* 4H-SiC, point defect Mo_Si, 4H polytype, charge 0, spin 1, on the quasi-cubic site of Si, about C3v symmetry, nucleus: C with 4 Si at 1.88 to 1.89 Å, 4.86 Å from the atom with the most spin, mean of 3 alike: PBEsol on HSE06 geometries carbon-13 contact hyperfine coupling 1.76 MHz, anisotropic ¹³C HFC A_aniso (A∥ = A_iso + 2A_aniso) 0.36 MHz, net unpaired spin inside the atomic Voronoi polyhedron 0.005 electrons